First-principles data

Task: estimate the r²SCAN result for an O vacancy with added 2 H near the interface of amorphous Al2O3 on amorphous InGa3Zn2O8 (5.2 Å into the amorphous Al2O3 from interface 1) (remark: one site in one model; a lower structure may be missing; the passivant doesn't stay bonded at the defect; not checked against measurements).
Answer: E_bind (>0 if bound) with respect to 2 separate H_i at 4.1 Å inside a-Al2O3, EF at the a-InGa3Zn2O8 valence-band maximum 0.11 eV and BE (positive if bound) vs. 2 separate interstitial H 4.1 Å into a-Al2O3, EF at the a-InGa3Zn2O8 gap centre 0.11 eV